{"formula": "Sr3Mg2", "sg": "P4/mmm", "case": "(101) surface, 12.3 Å film", "xc": "HISS", "calculated VBM–CBM gap [eV]": 0.00}